Simulation summary

r2SCAN meta-GGA gives a neutral Si monovacancy (VSi) in NiSiP2 [No. 115] (32 atoms per supercell, pure elements as reference) a formation energy of 3.11 eV.

r2SCAN meta-GGA gives Zn substituting for Ge in Ca3Ru4Ge4 [I-43m] (1 in 12) an a-axis length of 7.565 Å, an average nearest-neighbor distance at the 4-coordinate dopant site of 2.532 Å and a change in average atomic volume of 0.216 %.

rev-vdW-DF2 predicts that a (100) slab of FeTi2Si2 (iron titanium silicide) [No. 127] (12.0 Å thick film) has an electronic DOS in a window of about ±0.2 eV centered on the Fermi energy of 0.774 states/eV per atom, a DOS spin polarization near E_F of -6.18 % and a highest spin magnetic moment among all atomic sites of 1.671 μB.

DFT (PBEsol) predicts that a (100) slab of MgLa2Co2 intermetallic [No. 12] (8.7 Å thick film) has an electronic DOS in a window of about ±0.2 eV centered on the Fermi energy of 0.821 states/eV per atom.